Calculated properties

| crystal | space group | functional | incompressibility [GPa] | expt. |
|---|---|---|---|---|
| C1 Mo1 Nb1 Si1 | P-6m2 | DFT-PBEsol | 234 | - |
| hcp Cd | - | MACE-MPA-0 (machine-learned potential) | 34 | bulk modulus = 48 GPa (polycrystal) |
| As3 Li4 P1 Zn4 | P-43m | DFT-PBEsol | 63 | - |
| Ta2PtAl5 intermetallic | P4/mmm | PET-OMAD-S (machine-learned potential) | 145 | - |
| vanadium molybdenum nitride (VMoN2) | Imm2 | DFT-PBEsol | 372 | - |
| MgCdBeS3 | P3m1 | DFT-PBEsol | 66 | - |
| hafnium tantalum carbide (HfTaC2) | P4/mmm | PET-OMat-S (machine-learned potential) | 271 | - |
| AuAgLi2 | Fm-3m | DFT-PBEsol | 61 | - |